According to HISS, As on the Ga site (AsGa) in GaAs (total magnetization (μB): 0 for q = +2, 1 for q = +1) (remark: such values missed their lab check) has a vertical emission energy for recombination of a conduction band electron with the defect in charge state +2 of 0.85 eV, a vertical optical transition energy for electron ionization at q = +1 of 1.21 eV, a vertical emission energy for radiative capture of a hole by the defect in charge state +1 of 0.51 eV and an E$_{abs}$ for hole photoemission to the valence band from q = +2 (vertical) of 0.87 eV.
At the HSE06 hybrid DFT level, Br at the O position (BrO) in monoclinic HfO$_{2}$ (space group No. 14) (O site with Hf coordination number 3 and average bond distance 2.08 Å, supercell moment 0 μB for charge +5, 1 μB for charge +4) (remark: it has rearranged away from the named sites; one charge is never the lowest (negative U); an unsure charge correction; such energies were too low in their lab check) shows a vertical emission energy for recombination of a conduction band electron with the defect in charge state +5 of 3.31 eV.
According to HISS, Co on Si's site in 4H-SiC (space group P63mc) (on the hexagonal site of Si, net spin 1 μB at charge 0 and 2 μB at charge -1, in a metastable form at charge -1) (remark: such values missed their lab check) has a vertical emission energy for recombination of a conduction band electron with the defect in charge state 0 of 1.95 eV, a vertical optical transition energy for electron ionization at q = -1 of 2.64 eV, a vertical emission energy for radiative capture of a hole by the defect in charge state -1 of 1.04 eV and an E$_{abs}$ for hole photoemission to the valence band from q = 0 (vertical) of 1.73 eV.
According to HSE06 hybrid DFT, a substitutional Cl impurity (ClSi) in Si (total magnetization (μB): 1 for q = +2, 0 for q = +1) (remark: the spin is unsure; may be a broken-symmetry spin state; such energies were too low in their lab check) has a vertical emission energy for recombination of a conduction band electron with the defect in charge state +2 of 0.90 eV, a vertical optical transition energy for electron ionization at q = +1 of 1.06 eV, a vertical emission energy for radiative capture of a hole by the defect in charge state +1 of 0.08 eV and an E$_{abs}$ for hole photoemission to the valence band from q = +2 (vertical) of 0.24 eV.
According to HSE06 hybrid DFT, C on O's site next to interstitial H in α-quartz SiO2 (space group P3221) (net spin 0 μB at charge +1 and 1 μB at charge 0) (remark: such energies were too low in their lab check) has a vertical emission energy for recombination of a conduction band electron with the defect in charge state +1 of 5.09 eV, a vertical optical transition energy for electron ionization at q = 0 of 7.26 eV, a vertical emission energy for radiative capture of a hole by the defect in charge state 0 of 0.56 eV and an E$_{abs}$ for hole photoemission to the valence band from q = +1 (vertical) of 2.73 eV.
According to HSE06 hybrid DFT, Hg at the Si position (HgSi) in beta-Si$_{3}$N$_{4}$ (space group No. 176) (total magnetization (μB): 2 for q = 0, 1 for q = -1) (remark: such energies were too low in their lab check) has a vertical emission energy for recombination of a conduction band electron with the defect in charge state 0 of 4.22 eV, a vertical optical transition energy for electron ionization at q = -1 of 5.39 eV, a vertical emission energy for radiative capture of a hole by the defect in charge state -1 of 0.37 eV and an E$_{abs}$ for hole photoemission to the valence band from q = 0 (vertical) of 1.55 eV.
According to r2SCAN meta-GGA, Re at the Zr position (ReZr) in m-ZrO$_{2}$ (overall spin moment 2 μB when the defect charge is -1, 1 μB when it is -2, metastable arrangement when it is -2) (remark: one charge is never the lowest (negative U); one charge would lose its carrier to a band; the host also self-traps holes; such energies were too low in their lab check) has a vertical emission energy for radiative capture of a hole by the defect in charge state -2 of 2.87 eV.
At the HISS level, Li on Ga's site next to interstitial H in wurtzite GaN (space group P63mc) (net spin 2 μB at charge +1 and 1 μB at charge 0) (remark: such values missed their lab check) shows a vertical emission energy for recombination of a conduction band electron with the defect in charge state +1 of 2.75 eV and an E$_{abs}$ for hole photoemission to the valence band from q = +1 (vertical) of 1.31 eV.
According to HSE06 hybrid DFT, a vacant In site (VIn) in bixbyite In$_{2}$O$_{3}$ (In site, CN = 6 (O), d$_{avg}$ = 2.18 Å, M = 1 μB (q = -2), 0 μB (q = -3), metastable at q = -2) (remark: one charge is never the lowest (negative U); the host also self-traps holes; such energies were too low in their lab check) has a vertical emission energy for radiative capture of a hole by the defect in charge state -3 of 0.87 eV.
According to DD-r²SCAN, a vacant O site (VO) in ordered Hf$_{0.5}$Zr$_{0.5}$O$_{2}$ (space group No. 7) (O site, CN = 2 Hf + 1 Zr, ⟨d⟩ = 2.11 Å, M = 0 μB (q = +2) and 1 μB (q = +1)) (remark: the host also self-traps holes; such values missed their lab check) has a vertical emission energy for radiative capture of a hole by the defect in charge state +1 of 2.89 eV and an E$_{abs}$ for hole photoemission to the valence band from q = +2 (vertical) of 5.31 eV.
According to HSE06 hybrid DFT, Ta at the Si position (TaSi) in zinc-blende Si$_{0.5}$Ge$_{0.5}$ (space group No. 216) (ordered alloy, total magnetic moment 1 μB for q = 0 and 2 μB for q = -1) (remark: such energies were too low in their lab check) has a vertical emission energy for recombination of a conduction band electron with the defect in charge state 0 of 0.42 eV, a vertical optical transition energy for electron ionization at q = -1 of 0.49 eV, a vertical emission energy for radiative capture of a hole by the defect in charge state -1 of 0.61 eV and an E$_{abs}$ for hole photoemission to the valence band from q = 0 (vertical) of 0.67 eV.
At the HISS level, Mn at the Ga position (MnGa) in InGaZnO$_{4}$ (space group No. 10) (ordered-cation model, N↑ − N↓ equivalent to 2 μB at q = +2 and 3 μB at q = +1) (remark: such values missed their lab check) shows a vertical emission energy for recombination of a conduction band electron with the defect in charge state +2 of 2.23 eV and an E$_{abs}$ for hole photoemission to the valence band from q = +2 (vertical) of 1.81 eV.